Q: What does optB88-vdW//rev-vdW-DF2 give for the reaction SiBr2N(CH3)2* → SiBrN(CH3)2* + Br* on Si-terminated ZrSi2(021) (axes c < a < b) (remark: the same calculation in rev-vdW-DF2 missed its lab check; no saddle, as the path falls straight to the products)?
A: The energy of the proposed path's top above the adsorbed reactant is 0.08 eV.

Q: What does r2SCAN give for Si at the Ru/TiN coincidence phase boundary, (0001) plane of Ru against the N-terminated (111) plane of TiN (one solute atom per 1.01 nm², matched at 16:13 surface cells, rotated by 13.9°, TiN strained by 0.3% and 0.3%) (remark: not checked against measurements; an idealized interface, with no sites tried inside the TiN)?
A: The segregation energy from a substitutional site in bulk Ru (negative if bound) (most stable site) is -0.54 eV.